{"formula": "Ti2Co3NiAl6", "sg": "I4mm", "case": "at a pressure of 6 GPa", "xc": "optB86b-vdW", "volume per atom [A^3/atom]": 12.5}
{"formula": "RbLiCdO2", "sg": "P3m1", "xc": "PBEsol", "θ_D from the mean sound velocity [K]": 324.6}
{"formula": "InGa3NAs3", "sg": "Amm2", "xc": "r²SCAN", "calculated VBM–CBM gap [eV]": 0.00}
{"formula": "ScGaN2", "sg": "Pmc21", "xc": "vdW-DF-cx", "remark": "doubtful: it includes the strain energy of another functional's geometry", "E_form [eV/atom]": -1.38}
{"formula": "PtSi3C3Sn", "sg": "Pm", "xc": "HSE06", "E_form [eV/atom]": 0.17}
{"formula": "Sr3Ga3Ge2SbO14", "sg": "P321", "case": "(0001)-plane biaxial strain: +3%", "xc": "DD-RSH-CAM", "calculated minimum direct energy gap [eV]": 7.047}
{"formula": "Zr4PdPt3Ge4", "sg": "P-43m", "xc": "PBEsol", "remark": "without LO-TO splitting", "ω_max(Γ) [cm⁻¹]": 241}
{"formula": "YSc2InN4", "sg": "Cmmm", "case": "(001)-plane biaxial strain: -0.5%", "xc": "HSE06", "calculated minimum direct energy gap [eV]": 1.803, "strain-induced change in total energy [meV atom⁻¹]": 0.942, "avg. in-plane stress (+ = tension) [GPa]": -2.154}
{"formula": "Sr2AuAl", "sg": "R3m", "xc": "PET-OMat-S (machine-learned potential)", "arithmetic mean of the Voigt and Reuss shear moduli [GPa]": 8.83, "Hill Young's modulus E_H [GPa]": 22.99, "elastic constant C11 [GPa]": 44.50, "elastic constant C12 [GPa]": 21.42, "elastic constant C13 [GPa]": 10.77, "elastic constant C33 [GPa]": 19.34}
{"formula": "MnP-type NiSi", "case": "+2% uniaxial deformation along [100], cell otherwise fixed", "xc": "PBEsol", "lowest optical-branch frequency at the BZ center (negative for an imaginary mode) [cm⁻¹]": 156.8}
{"formula": "Sr2MgBN3", "sg": "P4/mmm", "xc": "r²SCAN", "volume per atom [A^3/atom]": 15.9}
{"formula": "IrGe", "sg": "P4/nmm", "case": "at the lattice parameters of NiGe", "xc": "r²SCAN", "mean density of states in a window of roughly ±0.2 eV centred on E_F [states/eV per atom]": 0.665, "average v_F [10⁵ m/s]": 4.710, "free-carrier plasma energy averaged over all directions [eV]": 6.175, "intraband plasma frequency ω_p (E ∥ ab) [eV]": 6.633, "ω_p ∥ c [eV]": 5.137, "directionally averaged resistivity–mean free path product [10⁻¹⁶ Ω m²]": 7.573}